Calculated properties

When rhombohedral NaBiSSe (R3m, rhombohedral) is calculated with DFT (PBEsol) (remark: doubtful), the hole eff. mass (directional harmonic avg.) is 0.720 m0.
We ran DFT (PBEsol) on tetragonal ordered AlAs0.8Sb0.2 (I-4m2, tetragonal) (remark: doubtful) and found that its hole eff. mass (directional harmonic avg.) is 0.235 m0.
We ran vdW-DF2 on tetragonal Sr4GeSe5 (I4, tetragonal) and found that its hole eff. mass (directional harmonic avg.) is 1.006 m0.
When LaSc3Se4O4 (C2) is calculated with r2SCAN meta-GGA, the hole eff. mass (directional harmonic avg.) is 0.423 m0 and the highest Gamma-point phonon wavenumber of the calculated cell is 567.4 cm-1.
When orthorhombic RbBeCl3 (Cmc21, orthorhombic) is calculated with DFT (PBEsol), the hole eff. mass (directional harmonic avg.) is 1.915 m0.
When monoclinic CaP4 (P21/c, monoclinic) is calculated with r2SCAN+D4, the hole eff. mass (directional harmonic avg.) is 0.570 m0.
We ran r2SCAN meta-GGA on orthorhombic Al5NP3As (Imm2, orthorhombic) (remark: doubtful) and found that its hole eff. mass (directional harmonic avg.) is 0.375 m0.
We ran rVV10 on orthorhombic H5NI2 (Imm2, orthorhombic) and found that its hole eff. mass (directional harmonic avg.) is 1.104 m0, its G_VRH is 4.37 GPa, its isotropic Young's modulus in the Voigt–Reuss–Hill (VRH) scheme is 11.78 GPa and its VRH Poisson's ratio is 0.348.